{"compound": "Ag4CuAuN2Te8", "space_group": "P-4", "method": "DFT (LDA)", "remark": "doubtful: the cell and its end members may not have kept one structure", "energy of mixing from Ag2CuNTe4 and Ag2AuNTe4 in the P-421m structure [meV/atom]": 0.567}